Simulation summary

Calculations on a neutral Co antisite on the Cr site in V$_2$CrCo (P4/mmm) (32-atom cell) with DFT (r2SCAN) (remark: doubtful) yield a mean radial displacement of the defect's first coordination shell (positive outward) of 0.011 Å and a maximum atomic displacement in the host lattice of 0.019 Å. With r2SCAN+D3(BJ), we obtain for a neutral S vacancy in Pt2SSe3 (P3m1) (24-atom cell) a mean radial displacement of the defect's first coordination shell (positive outward) of 0.084 Å and a maximum atomic displacement in the host lattice of 0.187 Å. Calculations on a neutral Mg antisite on the Sn site (site 1 of 2) in Mg$_5$AgSn$_4$ (P4/mmm) (40-atom cell) with DFT (r2SCAN) yield a mean radial displacement of the defect's first coordination shell (positive outward) of 0.029 Å and a maximum atomic displacement in the host lattice of 0.050 Å. With DFT (r2SCAN), we obtain for a neutral Cu monovacancy (site 2 of 4) in Cu$_9$ZnGa$_2$ (P4/mmm) (48-atom cell) a mean radial displacement of the defect's first coordination shell (positive outward) of -0.031 Å and a maximum atomic displacement in the host lattice of 0.067 Å. Calculations on a neutral Cl vacancy in NaGeCl3 (R3c) (30-atom cell) with DFT (r2SCAN) yield a mean radial displacement of the defect's first coordination shell (positive outward) of -0.323 Å and a maximum atomic displacement in the host lattice of 0.328 Å. With DFT (r2SCAN), we obtain for a neutral Te antisite on the Cd site (next to 4 Se) in CdHgSeTe (P3m1) (32-atom cell) a mean radial displacement of the defect's first coordination shell (positive outward) of 0.146 Å and a maximum atomic displacement in the host lattice of 0.503 Å. With DFT (r2SCAN), we obtain for a neutral N monovacancy (next to 2 Ti and 4 W) in TiW$_3$N$_4$ (Imm2) (32-atom cell) a mean radial displacement of the defect's first coordination shell (positive outward) of -0.009 Å and a maximum atomic displacement in the host lattice of 0.073 Å. Calculations on a neutral Mg vacancy (next to 10 Mg and 2 Ni) in Mg14NiSn (P-6m2) (32-atom cell) with DFT-PBEsol yield a mean radial displacement of the defect's first coordination shell (positive outward) of -0.138 Å and a maximum atomic displacement in the host lattice of 0.559 Å. Calculations on a neutral Zr monovacancy (site 2 of 4) in HfZr$_5$N$_3$ (Cmmm) (36-atom cell) with DFT (r2SCAN) yield a mean radial displacement of the defect's first coordination shell (positive outward) of 0.045 Å and a maximum atomic displacement in the host lattice of 0.101 Å. With DFT (r2SCAN), we obtain for a neutral Zn monovacancy (site 4 of 7) in HgZn$_7$S$_4$Te$_4$ (P3m1) (48-atom cell) a mean radial displacement of the defect's first coordination shell (positive outward) of 0.063 Å and a maximum atomic displacement in the host lattice of 0.246 Å. Calculations on a neutral H vacancy (site 3 of 3) in RbKCaH4 (I4mm) (35-atom cell) with DFT (r2SCAN) yield a mean radial displacement of the defect's first coordination shell (positive outward) of -0.019 Å and a maximum atomic displacement in the host lattice of 0.134 Å. With DFT (r2SCAN), we obtain for a neutral Cr monovacancy (site 1 of 2) in Ta$_4$Cr$_2$C$_3$ (P3m1) (36-atom cell) a mean radial displacement of the defect's first coordination shell (positive outward) of 0.055 Å and a maximum atomic displacement in the host lattice of 0.105 Å. Calculations on a neutral La vacancy in La2RuN3 (Immm) (30-atom cell) with DFT (r2SCAN) yield a mean radial displacement of the defect's first coordination shell (positive outward) of 0.157 Å and a maximum atomic displacement in the host lattice of 0.258 Å. Calculations on a neutral Sc-on-Ga antisite in Sc2AgGa (Fm-3m) (32-atom cell) with DFT (r2SCAN) yield a mean radial displacement of the defect's first coordination shell (positive outward) of 0.107 Å and a maximum atomic displacement in the host lattice of 0.212 Å. Calculations on a neutral Ti vacancy (6-fold site) in Ti7Co6 (R-3m) (52-atom cell) with DFT (r2SCAN) yield a mean radial displacement of the defect's first coordination shell (positive outward) of -0.147 Å and a maximum atomic displacement in the host lattice of 0.148 Å. With DFT (r2SCAN), we obtain for a neutral Pt antisite on the Pd site in Ti$_2$Pt$_3$Pd$_3$ (P6$_3$/mmc) (48-atom cell) a mean radial displacement of the defect's first coordination shell (positive outward) of 0.001 Å and a maximum atomic displacement in the host lattice of 0.014 Å. With DFT (r2SCAN), we obtain for a neutral Ni monovacancy (site 2 of 4) in Ni$_4$AuAgIn$_6$ (P2/m) (36-atom cell) a mean radial displacement of the defect's first coordination shell (positive outward) of 0.014 Å and a maximum atomic displacement in the host lattice of 0.100 Å. With rVV10, we obtain for a neutral Cd monovacancy in CdHgTe$_2$ (P2$_1$/c) (32-atom cell) a mean radial displacement of the defect's first coordination shell (positive outward) of 0.023 Å and a maximum atomic displacement in the host lattice of 0.674 Å. With DFT-PBEsol, we obtain for a neutral Te monovacancy (next to 3 Ga and 3 In) in InGeGaTe$_3$ (P3m1) (24-atom cell) a mean radial displacement of the defect's first coordination shell (positive outward) of -0.213 Å and a maximum atomic displacement in the host lattice of 1.509 Å. Calculations on a neutral Co antisite on the Ir site in Sc$_4$IrCo$_2$ (R-3m) (28-atom cell) with DFT (r2SCAN) yield a mean radial displacement of the defect's first coordination shell (positive outward) of -0.027 Å and a maximum atomic displacement in the host lattice of 0.050 Å. Calculations on a neutral Mo antisite on the Ta site in TaMo$_7$ (P4/mmm) (32-atom cell) with DFT (r2SCAN) yield a mean radial displacement of the defect's first coordination shell (positive outward) of -0.024 Å and a maximum atomic displacement in the host lattice of 0.024 Å. Calculations on a neutral P antisite on the Ni site in Cs$_2$NiP$_2$S$_6$ (P2$_1$/c) (44-atom cell) with hybrid DFT (HSE06) yield a mean radial displacement of the defect's first coordination shell (positive outward) of 0.075 Å and a maximum atomic displacement in the host lattice of 0.845 Å. With DFT (r2SCAN), we obtain for a neutral Nb antisite on the Hf site in Hf$_2$NbAl (P4/mmm) (32-atom cell) a mean radial displacement of the defect's first coordination shell (positive outward) of -0.060 Å and a maximum atomic displacement in the host lattice of 0.152 Å. With DFT (r2SCAN), we obtain for a neutral Na monovacancy (site 1 of 2) in NaMoO$_2$ (P-1) (32-atom cell) a mean radial displacement of the defect's first coordination shell (positive outward) of 0.042 Å and a maximum atomic displacement in the host lattice of 0.181 Å. Calculations on a neutral Co monovacancy in inverse Heusler Fe$_2$CoSi (F-43m) (32-atom cell) with DFT (r2SCAN) yield a mean radial displacement of the defect's first coordination shell (positive outward) of -0.072 Å and a maximum atomic displacement in the host lattice of 0.074 Å. Calculations on a neutral Te vacancy in Zn2GeTe4 (I-42m) (35-atom cell) with DFT (r2SCAN) yield a mean radial displacement of the defect's first coordination shell (positive outward) of 0.247 Å and a maximum atomic displacement in the host lattice of 0.604 Å. With DFT (r2SCAN), we obtain for a neutral Fe vacancy in MnFe2CoNi8 (P4/mmm) (48-atom cell) a mean radial displacement of the defect's first coordination shell (positive outward) of -0.032 Å and a maximum atomic displacement in the host lattice of 0.045 Å. With DFT (r2SCAN), we obtain for a neutral Ir antisite on the Zn site (next to 4 Ir and 8 Zn) in IrAu$_2$Zn$_5$ (C2/m) (32-atom cell) a mean radial displacement of the defect's first coordination shell (positive outward) of -0.007 Å and a maximum atomic displacement in the host lattice of 0.110 Å. Calculations on a neutral Pd antisite on the Pt site in PtPdSi (Pnma) (24-atom cell) with DFT (r2SCAN) yield a mean radial displacement of the defect's first coordination shell (positive outward) of 0.010 Å and a maximum atomic displacement in the host lattice of 0.045 Å. Calculations on a neutral Se monovacancy (next to 3 Bi) in BiGaSe$_3$ (P-1) (30-atom cell) with DFT-PBEsol yield a mean radial displacement of the defect's first coordination shell (positive outward) of 0.004 Å and a maximum atomic displacement in the host lattice of 0.290 Å. Calculations on a neutral S monovacancy (site 1 of 4) in Ti$_3$S$_4$Se$_2$ (P3m1) (36-atom cell) with r2SCAN+D3(BJ) yield a mean radial displacement of the defect's first coordination shell (positive outward) of 0.215 Å and a maximum atomic displacement in the host lattice of 0.219 Å. Calculations on a neutral N vacancy (next to 1 In and 5 Sc) in YSc3In2N6 (Amm2) (24-atom cell) with DFT (r2SCAN) yield a mean radial displacement of the defect's first coordination shell (positive outward) of 0.041 Å and a maximum atomic displacement in the host lattice of 0.363 Å.